Computed values

DFT-PBEsol predicts that Cr3Au5 (Cmmm) (remark: not the ground state) has a net moment of 1.50 μB per atom.
MS2 predicts that V6CrRu (Cmmm) (pressurized to 20 GPa) has a density of states within about 0.2 eV of the Fermi level of 0.929 states/eV per atom.
PET-OMat-S+D3(BJ) (machine-learned potential) gives YAuOS (Cmme) ((001) biaxial strain, ε = +1%) an energy relative to the unstrained cell of 1.840 meV/atom and a mean in-plane stress, positive in tension of 1.708 GPa.
TASK predicts that MgCdZn2S4 (I-42m) has a theoretical smallest direct gap of 3.747 eV.
DFT-PBEsol predicts that Na6CrFeSi2C2O14 (Pm) (remark: not the ground state) has a net moment of 0.31 μB per atom.
r2SCAN+rVV10 gives Hf2TiNi4Ge4 (Immm) (uniaxially strained by -0.8% along [010]) a density of states within about 0.4 eV of the Fermi level of 0.398 states/eV per atom, an energy relative to the unstrained cell of 0.656 meV/atom and a uniaxial stress, positive in tension of -1.705 GPa.
DFT-PBEsol predicts that K3Mg2F7 (I4/mmm) ((001) biaxial strain, ε = -3%) has a theoretical band gap of 6.97 eV.
MACE-MPA-0 (machine-learned potential) gives Sc4PdAu2Ga (R-3m) a bulk modulus of 81 GPa.
DFT (r2SCAN) gives MoRu5Si4 (P4/mmm) a lowest optical phonon at the zone centre (negative if imaginary) of 53.59 cm⁻¹.
PBEsol+DMFT gives Ti2FeN (P63/mmc) (with the lattice vectors of Hf2FeN) a theoretical band gap of 0.00 eV.
r2SCAN+SOC predicts that Ga2Al5P4Bi3 (R3m) has a volume of 25.0 Å³ per atom.
sX-LDA gives Ba2Zn2PBiO (Cm) a theoretical band gap of 0.45 eV.
r2SCAN+SOC predicts that MgPd2Zn (Fm-3m) has a theoretical band gap of 0.00 eV.
rev-vdW-DF2 gives PtCd4 (Ccce) (on the lattice of PtSn4) a density of states within about 0.2 eV of the Fermi level of 0.397 states/eV per atom.
DFT (r2SCAN) predicts that Ru5Sn2Si (I4/mmm) (remark: doubtful: it relaxed to a cell whose proportions differ from the given one's by over 8%) has an energy of formation of 0.01 eV per atom.
DFT (LDA) gives C2N4O4Te3 (C2/c) (uniaxially strained by +2.4% along [010]) a theoretical smallest direct gap of 0.827 eV.
hybrid DFT (HSE06) predicts that Ta2Sn3S3Se7 (P3m1) has a density of states within about 0.4 eV of the Fermi level of 0.215 states/eV per atom.
DFT-PBEsol predicts that Fe4Ni3 (I4/mmm) (uniaxially strained by -3.6% along [001]) has a net moment of 1.62 μB per atom.
EAM (force field) gives Zr5Ni3 (P4/mmm) a bulk modulus of 118 GPa.
DFT (r2SCAN) gives AgBC4N4 (P-43m) ((001) biaxial strain, ε = +0.8%) a theoretical band gap of 4.49 eV.
HISS predicts that Ba6NiAu (P-31c) has a density of states within about 0.4 eV of the Fermi level of 0.760 states/eV per atom.
MS-PBEl gives Ta2Cr (I4/mmm) a density of states within about 0.2 eV of the Fermi level of 1.099 states/eV per atom and a mean Fermi velocity of 3.776 10⁵ m/s.
DFT-PBEsol predicts that Ru3CoNiAl5 (P4mm) (remark: without LO-TO splitting) has a top optical phonon of 389 cm⁻¹.
PET-OMAD-S (machine-learned potential) gives Pd5GeP (P4/mmm) a lowest optical phonon at the zone centre (negative if imaginary) of 77.54 cm⁻¹.
WC predicts that MnAu4 (C2/m) (remark: not the ground state) has a net moment of 0.00 μB per atom. When MnAu4 (Ni4Mo type, I4/m) is measured, the saturation moment per atom is 0.83 μB (0 K, ordered state).
hybrid DFT (HSE06) gives Ti5Mo4Ir (P4/mmm) a density of states within about 0.2 eV of the Fermi level of 1.059 states/eV per atom.
DFT-PBEsol gives BaTl2O4 (Cmcm) (+1% uniaxial strain along [001]) a density of states within about 0.4 eV of the Fermi level of 0.244 states/eV per atom, an energy relative to the unstrained cell of 0.430 meV/atom and a uniaxial stress, positive in tension of 0.930 GPa.
r2SCAN+D3(BJ) gives SiP2O6F2 (P-3) ((0001) biaxial strain, ε = +1.5%) a hole mass (harmonic mean over directions) of 2.519 m_e, an energy relative to the unstrained cell of 1.792 meV/atom and a mean in-plane stress, positive in tension of 2.062 GPa.
DFT-PBEsol gives SrCr4Se8 (R-3m) (↑↓↑↓ spin stacking of (10-10) planes) a density of states within about 0.4 eV of the Fermi level of 0.461 states/eV per atom, a largest spin moment on one atom of 2.551 μB and an energy relative to the ferromagnetic start of -19.78 meV per Cr atom.
DFT (r2SCAN) gives Y5P4Sb (R-3m) a volume of 24.1 Å³ per atom.
DFT (r2SCAN) predicts that Zr3C2N (Immm) has a volume of 12.8 Å³ per atom.
hybrid DFT (HSE06) predicts that Pb2SnCdTe4 (R-3m) has a theoretical band gap of 0.54 eV.